DFT results

| Compound | System | Theory | Remark | Result |
|---|---|---|---|---|
| otherwise H-covered Si (001)-2×1 surface with −1.5% in-plane lattice strain | reaction Cl* + H* → HCl(g) (recombinative desorption) with one atom from each of two neighbouring top atoms that aren't dimerised (SiH-Cl and SiH-H), 2.29 nm² cell | ωB97M-V//r²SCAN+rVV10 with a CCSD(T) cluster correction | not checked against measurements | reaction energy ΔEr to the isolated products 0.89 eV; reaction energy to the adsorbed products, before desorption 0.75 eV; desorption energy of the volatile product 0.14 eV |
| hydroxylated tetragonal SrTiO3(001), SrO-ended, with 3.3 OH that bridge two Sr and 3.3 lattice OH per nm² | etch step *Sr + *OH + HCl(g) + H2O(g) → *Sr-Cl + H2O(g) + H2O(g) (HCl turning OH into H2O, with H2O as the proton's relay, with its Cl going to Sr), 1.21 nm² cell | rev-vdW-DF2//r²SCAN+rVV10 | not checked against measurements; the surface is metastable, as it has a lower form | reaction energy ΔE = E(separated products) − E(separated reactants) -1.02 eV |
| hydrogen-terminated Ge(111) surface | reaction SiH3(g) + H* → SiH4(g) (abstraction by a radical) at a surface Ge atom, 1.25 nm² cell | HSE06-D3(BJ)//r²SCAN+rVV10 | not checked against measurements; its electronic state is in doubt | E_rxn with the gaseous product still adsorbed, relative to the separated reactants -1.10 eV; desorption energy of the volatile product 0.25 eV |
| amorphous-phase MgAl2O4 | reaction Mg-O + H2O → Mg-OH + H-O of one molecule with one Mg-O bond, at one 2.2 Å bond picked as typical, with the attacked Mg bonded to 5 O, and the leaving O to 2 Al and 2 Mg at angles of 90°, 95° and 106° to the bond | PBE0-D3(BJ) on r²SCAN+rVV10 geometries | the same calculation in r2SCAN+rVV10 missed its lab check on reaction energies; a learned potential made the glass; other bonds change too; the search is unsure in glasses with a metal | reaction energy relative to the gas-phase molecule and the pristine glass (negative = exothermic) 0.27 eV |
| clean Mo(110) surface | reaction SiMe3(OMe) → C4H11OSi* + H* (by C-H scission; SiMe3(OMe) = methoxytrimethylsilane), 1.12 nm² cell | RPBE//r²SCAN+rVV10 | not checked against measurements | ΔE_rxn (separated reactants → adsorbed products) -0.40 eV |
| clean Pt(111) surface | reaction Ru(tmm)(CO)3 → Ru(tmm)(CO)2* + CO* (Ru(tmm)(CO)3 = tricarbonyl(trimethylenemethane)ruthenium) at a full inhibitor layer of acetylacetone (enol) (bound by Hacac → C5H7O2* + ½ H2; 2.4 per nm²), 1.67 nm² cell | r²SCAN+rVV10 | not checked against measurements | ΔE_rxn (separated reactants → adsorbed products) -0.82 eV |
| the reaction HCHO* → HCO* + H* on Ru(0001) | - | rev-vdW-DF2 | not checked against measurements | reaction energy relative to isolated adsorbed species, without coadsorbate interactions -0.42 eV |
| a-Si3N4 with 4.3 NH2/nm² and 4.3 NH/nm² | reaction [C2H3O2]* + Hf(NMe2)4 → NMe2* + [C2H3O2]Hf(NMe2)3 (Hf(NMe2)4 = tetrakis(dimethylamido)hafnium) at a full inhibitor layer of acetic acid (bound by AcOH + NH2* → C2H3O2* + NH3; 4.3 per nm²), less one molecule per cell,, 1.16 nm² cell | optB88-vdW//r²SCAN+rVV10 | not checked against measurements; its edge-sharing tetrahedra may be unusually reactive; one patch of a glass that a learned potential made; the separated products may be too high; the slab has a lower form | net reaction energy with reactants and products at infinite separation -0.88 eV |